{"compound": "Ru (0001), bare", "system": "reaction Ru(chd)(CO)3 → C9H7O3Ru* + H* (by C-H scission; Ru(chd)(CO)3 = tricarbonyl(1,3-cyclohexadiene)ruthenium) at a full inhibitor layer of ethanol (bound by EtOH → C2H5O* + ½ H2; 5.7 per nm²), less one molecule per cell,, 1.57 nm² supercell", "method": "rev-vdW-DF2//r²SCAN+rVV10", "remark": "not checked against measurements; the inhibitors move aside, over an unknown barrier", "energy of the adsorbed products relative to the separated reactants [eV]": -0.19}
{"compound": "Mo (110), bare", "system": "reaction Mo(CO)6 → Mo(CO)5* + CO* at a full inhibitor layer of 1,2,4-triazole (bound by triazole → C2H3N3*; 2.6 per nm²), 1.54 nm² supercell", "method": "optB88-vdW//r²SCAN+rVV10", "remark": "not checked against measurements; other bonds change too; the inhibitors move aside, over an unknown barrier", "energy of the adsorbed products relative to the separated reactants [eV]": -1.66}